DFT results

## Na3GdI3Br3 (space group R3, no. 146)
r2SCAN+rVV10 results
bulk modulus: 14 GPa

## Bi6UO12 (space group R-3, no. 148)
r²SCAN results
shear modulus: 28 GPa
Young's modulus: 73 GPa